Simulation summary

[DFT-r2SCAN] Pd2PtAu6 (C2/m): average volume of palladium atoms by Bader partitioning = 15.5 Å3, average volume of platinum atoms by Bader partitioning = 17.3 Å3, average volume of gold atoms by Bader partitioning = 17.2 Å3
[r2SCAN+U] Sr2MnWO6 (C2/m, No. 12): average volume of strontium atoms by Bader partitioning = 16.1 Å3, average volume of manganese atoms by Bader partitioning = 9.3 Å3, average volume of tungsten atoms by Bader partitioning = 8.4 Å3, average volume of oxygen atoms by Bader partitioning = 13.3 Å3
[r2SCAN+U] Li2NiMnTi2O8 (C2/m, No. 12): average volume of lithium atoms by Bader partitioning = 3.2 Å3, average volume of nickel atoms by Bader partitioning = 8.8 Å3, average volume of manganese atoms by Bader partitioning = 6.7 Å3, average volume of titanium atoms by Bader partitioning = 6.7 Å3, average volume of oxygen atoms by Bader partitioning = 13.5 Å3
[DFT-r2SCAN] SrPtO3 (P63mc, No. 186): average volume of strontium atoms by Bader partitioning = 18.1 Å3, average volume of platinum atoms by Bader partitioning = 13.2 Å3, average volume of oxygen atoms by Bader partitioning = 13.8 Å3
[DFT-r2SCAN] BaRh3Ge6 (Cmcm, No. 63): average volume of barium atoms by Bader partitioning = 26.0 Å3, average volume of rhodium atoms by Bader partitioning = 17.5 Å3, average volume of germanium atoms by Bader partitioning = 19.3 Å3
[DFT-r2SCAN] V4GaSiN2 (P-6m2, No. 187): average volume of vanadium atoms by Bader partitioning = 9.4 Å3, average volume of gallium atoms by Bader partitioning = 17.4 Å3, average volume of silicon atoms by Bader partitioning = 16.9 Å3, average volume of nitrogen atoms by Bader partitioning = 9.7 Å3
[DFT-r2SCAN] YTiSi (P4/nmm, No. 129): average volume of yttrium atoms by Bader partitioning = 17.3 Å3, average volume of titanium atoms by Bader partitioning = 13.8 Å3, average volume of silicon atoms by Bader partitioning = 31.0 Å3
[DFT-r2SCAN] TaNb2Rh (Ama2, No. 40): average volume of tantalum atoms by Bader partitioning = 16.3 Å3, average volume of niobium atoms by Bader partitioning = 15.3 Å3, average volume of rhodium atoms by Bader partitioning = 21.2 Å3
[DFT-r2SCAN] Ra2MnZn2As2O2 (I4/mmm, No. 139): average volume of radium atoms by Bader partitioning = 27.2 Å3, average volume of manganese atoms by Bader partitioning = 12.6 Å3, average volume of zinc atoms by Bader partitioning = 14.9 Å3, average volume of arsenic atoms by Bader partitioning = 29.1 Å3, average volume of oxygen atoms by Bader partitioning = 14.3 Å3
[DFT-r2SCAN] Ca3Ag4Zn4 (C2/m, No. 12): average volume of calcium atoms by Bader partitioning = 14.9 Å3, average volume of silver atoms by Bader partitioning = 27.6 Å3, average volume of zinc atoms by Bader partitioning = 20.7 Å3
[r2SCAN+U+rVV10] Rb3MnBr7 (P4/mbm, No. 127): average volume of rubidium atoms by Bader partitioning = 29.6 Å3, average volume of manganese atoms by Bader partitioning = 9.6 Å3, average volume of bromine atoms by Bader partitioning = 38.4 Å3
[DFT-r2SCAN] PrPd2As2 (I4/mmm, No. 139): average volume of praseodymium atoms by Bader partitioning = 20.7 Å3, average volume of palladium atoms by Bader partitioning = 18.2 Å3, average volume of arsenic atoms by Bader partitioning = 19.6 Å3
[DFT-r2SCAN] Sr2YbPaO6 (R-3m, No. 166): average volume of strontium atoms by Bader partitioning = 19.2 Å3, average volume of ytterbium atoms by Bader partitioning = 11.7 Å3, average volume of protactinium atoms by Bader partitioning = 15.4 Å3, average volume of oxygen atoms by Bader partitioning = 16.2 Å3
[r2SCAN+rVV10] Ba2MnS3 (Cmcm): average volume of barium atoms by Bader partitioning = 27.8 Å3, average volume of manganese atoms by Bader partitioning = 14.1 Å3, average volume of sulfur atoms by Bader partitioning = 35.2 Å3
[r2SCAN+rVV10] Ca2GaBiSb (Pmmn, No. 59): average volume of calcium atoms by Bader partitioning = 15.4 Å3, average volume of gallium atoms by Bader partitioning = 26.4 Å3, average volume of bismuth atoms by Bader partitioning = 40.2 Å3, average volume of antimony atoms by Bader partitioning = 44.9 Å3
[DFT-r2SCAN] Au2Zn4Ga (C2/m): average volume of gold atoms by Bader partitioning = 22.8 Å3, average volume of zinc atoms by Bader partitioning = 13.9 Å3, average volume of gallium atoms by Bader partitioning = 14.1 Å3
[DFT-r2SCAN] Sr2Cu3Ge (Fmmm, No. 69): average volume of strontium atoms by Bader partitioning = 19.7 Å3, average volume of copper atoms by Bader partitioning = 22.5 Å3, average volume of germanium atoms by Bader partitioning = 29.1 Å3
[DFT-r2SCAN] BaPt2B (Ima2, No. 46): average volume of barium atoms by Bader partitioning = 26.0 Å3, average volume of platinum atoms by Bader partitioning = 24.7 Å3, average volume of boron atoms by Bader partitioning = 8.6 Å3
[DFT-r2SCAN] SrFe4Si6 (I-42m): average volume of strontium atoms by Bader partitioning = 15.2 Å3, average volume of iron atoms by Bader partitioning = 12.5 Å3, average volume of silicon atoms by Bader partitioning = 15.6 Å3
[DFT-r2SCAN] La3HfP5 (P63/mcm, No. 193): average volume of lanthanum atoms by Bader partitioning = 20.7 Å3, average volume of hafnium atoms by Bader partitioning = 12.9 Å3, average volume of phosphorus atoms by Bader partitioning = 25.2 Å3
[DFT-r2SCAN] NdRh2B2C (I4/mmm, No. 139): average volume of neodymium atoms by Bader partitioning = 17.2 Å3, average volume of rhodium atoms by Bader partitioning = 16.4 Å3, average volume of boron atoms by Bader partitioning = 5.6 Å3, average volume of carbon atoms by Bader partitioning = 14.7 Å3
[r2SCAN+rVV10] Ag4Br3Cl2 (C2/c, No. 15): average volume of silver atoms by Bader partitioning = 18.6 Å3, average volume of bromine atoms by Bader partitioning = 28.7 Å3, average volume of chlorine atoms by Bader partitioning = 26.8 Å3
[DFT-r2SCAN] Cs3RbOs2O8 (P-3m1): average volume of cesium atoms by Bader partitioning = 36.3 Å3, average volume of rubidium atoms by Bader partitioning = 24.2 Å3, average volume of osmium atoms by Bader partitioning = 14.6 Å3, average volume of oxygen atoms by Bader partitioning = 18.9 Å3
[DFT-r2SCAN] Mg4ZnSn3 (P4/mmm, No. 123): average volume of magnesium atoms by Bader partitioning = 7.7 Å3, average volume of zinc atoms by Bader partitioning = 31.6 Å3, average volume of tin atoms by Bader partitioning = 37.9 Å3
[DFT-r2SCAN] BaO3 (Aea2, No. 41): average volume of barium atoms by Bader partitioning = 24.8 Å3, average volume of oxygen atoms by Bader partitioning = 14.1 Å3
[DFT-r2SCAN] La8Ir4Au (R-3m, No. 166): average volume of lanthanum atoms by Bader partitioning = 32.0 Å3, average volume of iridium atoms by Bader partitioning = 35.3 Å3, average volume of gold atoms by Bader partitioning = 38.4 Å3
[DFT-r2SCAN] ScZrMnSi2 (C2/m, No. 12): average volume of scandium atoms by Bader partitioning = 11.0 Å3, average volume of zirconium atoms by Bader partitioning = 16.3 Å3, average volume of manganese atoms by Bader partitioning = 14.5 Å3, average volume of silicon atoms by Bader partitioning = 21.2 Å3
[r2SCAN+U] ZnNiF5 (C2/c): average volume of zinc atoms by Bader partitioning = 8.6 Å3, average volume of nickel atoms by Bader partitioning = 7.2 Å3, average volume of fluorine atoms by Bader partitioning = 13.1 Å3
[r2SCAN+rVV10] Ba3CeTe7 (Imm2): average volume of barium atoms by Bader partitioning = 28.8 Å3, average volume of cerium atoms by Bader partitioning = 20.8 Å3, average volume of tellurium atoms by Bader partitioning = 44.0 Å3
[DFT-r2SCAN] YMg2Co9 (R-3m, No. 166): average volume of yttrium atoms by Bader partitioning = 14.0 Å3, average volume of magnesium atoms by Bader partitioning = 5.7 Å3, average volume of cobalt atoms by Bader partitioning = 15.2 Å3
[r2SCAN+U+rVV10] Cu(AsF6)2 (P-1): average volume of copper atoms by Bader partitioning = 8.8 Å3, average volume of arsenic atoms by Bader partitioning = 5.1 Å3, average volume of fluorine atoms by Bader partitioning = 13.0 Å3
[r2SCAN+rVV10] Tl3Mn2VTe6 (C2/m, No. 12): average volume of thallium atoms by Bader partitioning = 29.3 Å3, average volume of manganese atoms by Bader partitioning = 13.4 Å3, average volume of vanadium atoms by Bader partitioning = 12.8 Å3, average volume of tellurium atoms by Bader partitioning = 35.1 Å3